Simulation summary

Calculations on the (111) surface of Y3GaS6 (space group Cmc21) (ending in Y over S, from the bulk band edges) with HSE06 hybrid DFT yield an ionization potential of 6.31 eV.

With r²SCAN+rVV10, we obtain for the (010) surface of InGa2As3 (space group Cc) (ending in InGaAs over As, from the bulk band edges) an ionization potential of 5.08 eV.

Calculations on Sr<sub>3</sub>VO<sub>6</sub> (110) (space group Cmc2<sub>1</sub>) (O-terminated, with Sr and O beneath, from the bulk band edges) with r2SCAN meta-GGA yield an ionization potential of 4.91 eV.

Calculations on the (110) surface of MgHg3Se4 (space group I-42m) (ending in Hg2Se2 over MgHgSe2, from the bulk band edges) with HSE06 hybrid DFT yield an ionization potential of 6.15 eV.